Simulation summary

Crystal & Space group & Functional & Compression modulus [GPa] \\
\hline
SnHf$_2$ & Cmmm, no. 65 & HSEsol & 122 \\
AuSr$_2$ & Fm$\bar{3}$m, no. 225 & N12 & 23 \\